| compound | space group | system | method | remark | total magnetic moment per atom [Bohr magnetons per atom] |
|---|---|---|---|---|---|
| CrWN2 | R3m | - | vdW-DF-cx | not the ground state | 0.55 |
| GaInLa₆Mn₂S₁₄ | P3 | - | r2SCAN+rVV10 | not the ground state | 0.42 |
| CsCuF3 | P4/mbm | (100) surface, 9.7 Å film | DFT-PBEsol | - | 0.02 |
| CrRh3 | Pm-3m | (111) surface, 6.5 Å film | DFT-PBEsol | - | 0.38 |
| Mn4AuC2As | P-6m2 | - | DFT-r2SCAN | - | 1.27 |
| CoTi₂W | Cmmm | - | DFT (LDA) | - | 0.00 |
| CoFe | Cmme | (010) surface, 5.9 Å film | DFT-PBEsol | - | 2.23 |
| CsErS₂ | R3̄m | - | PBEsol+SOC | - | 0.72 |
| HfFe6Sn6 | P6/mmm | - | DFT-PBEsol | not the ground state | 0.96 |
| Ga₂O₇V₂ | C2/m | (110)-oriented surface, 4.9 Å slab | HISS | - | 0.18 |
| F₆FeLa | Fm3̄m | (001)-oriented surface, 8.5 Å slab | DFT-PBEsol | - | 0.62 |
| Ca₂Cr₃O₈ | C2/m | (110)-oriented surface, 5.1 Å slab | PBEsol+SOC | - | 0.46 |
| CoNi₂RhRu₂ | Cm | - | DFT-r2SCAN | - | 0.79 |
| FeNi₅ | Cmmm | (010)-oriented surface, 20.8 Å slab | DFT-HSE06 | - | 1.25 |
| Mn₂NiO₈ | P3̄ | - | LDA+U+SOC | - | 0.18 |
| Al₈Cr | I4/mmm | (001)-oriented surface, 5.9 Å slab | r2SCAN+rVV10 | - | 0.43 |
| PtS₈Sn₂V | Cm | atomically thin sheet, thickness of 2 layers | HSE06+D3(BJ) | - | 0.08 |
| CoMnRhZn | F4̄3m | - | DFT-r2SCAN | - | 1.33 |
| AgBaCrTe₃ | P2₁/m | - | DFT-r2SCAN | - | 0.50 |
| BaFeN₃ | C2/m | (010)-oriented surface, 4.4 Å slab | DFT-HSE06 | - | 0.20 |
| CuNi | C2/m | - | vdW-DF-cx | - | 0.12 |
| BaMnP₂Se₈ | P3̄ | (112̄0)-oriented surface, 9.1 Å slab | r2SCAN+rVV10 | - | 0.25 |
| Al₄IrRh | - | thin film exposing the (010) face, about 7 Å thick, orientation given in the ordered crystal's axes, with cobalt in place of the outermost aluminum | DFT (LDA) | - | 0.60 |
| O₄TiV | Pmc2₁ | - | rSCAN | - | 0.17 |